Calculated properties

Meep, on r2SCAN with the gap of HSE06 run on V11Ti2Ga11O48 in P1 finished: extinction ratio of the wire grid at 193 nm = 47.0 dB
r2SCAN run on NbMgBa2O6 in Fm-3m, (211) surface finished: E_vac − EF = 5.81 eV
Meep, on r2SCAN run on Bi2Nb8O7 in I4/mmm finished: image contrast of the mask's dense lines = 95.2 %, best focus (BF) difference between two pitches on the photomask = 7.7 nm
r2SCAN run on tungsten phosphide in P63/mmc, (10-11) surface finished: E_vac − EF = 4.35 eV